Computed values

Crystal  System  Theory  Remark  Average magnesium Born charge along a [e]  Mean Born effective charge Z*_bb of Mg [e]  Mean cc component of the Born effective charge tensor of Mg [e]  Average zinc Born charge along a [e]  Mean Born effective charge Z*_bb of Zn [e]  Mean cc component of the Born effective charge tensor of Zn [e]
a (111) superlattice of rock-salt MgO and ZnO  1 and 1 cation planes in turn, stress-free, space group R-3m, pseudocubic axes a ≤ b ≤ c  PBEsol on r2SCAN+rVV10 geometries  not checked against measurements  2.11  2.11  2.11  2.21  2.21  2.21